compound	symmetry	theory	enthalpy of formation [eV/atom]	measured
tetragonal Na$_{2}$ScAgBi$_{2}$	P-4m2, No. 115	r²SCAN+rVV10	-0.4	-
tetradymite (Bi$_{2}$Te$_{2}$S)	R-3m, No. 166	r²SCAN+D4	-0.3	-
TlLaTe2	Fm-3m	r²SCAN+rVV10	-1.2	-
trigonal LaAuAs	P-3m1, No. 164	DFT (PBE)	-1.0	-
orthorhombic Cd(OH)$_{2}$ (cadmium(II) hydroxide)	Imm2, No. 44	r²SCAN+D4	-1.1	Cd(OH)2 (P-3m1): formation enthalpy = -560.7 kJ/mol, or -1.162 eV/atom (298 K, precipitate)
hexagonal CsGdS$_{2}$	P6$_{3}$/mmc, No. 194	DFT (PBE)	-1.9	-
β-cobalt sulphate	-	r²SCAN+U+rVV10	-1.5	formation enthalpy = -867.9 kJ/mol (298 K)
tetragonal CuO (copper(II) oxide)	I4/mmm, No. 139	HSE06 hybrid DFT	-0.6	CuO (tenorite, C2/c): formation enthalpy = -37.6 kcal/mol (298 K)
L12 ZrRh$_{3}$	-	DFT (PBE)	-0.7	-
trigonal Ni$_{2}$Al	P-3m1, No. 164	r2SCAN meta-GGA	-0.5	-
BaMgMnBi2	I-4m2	r2SCAN meta-GGA	-0.6	-
Hf6Ta4Co7	I4/mmm	r2SCAN meta-GGA	-0.3	-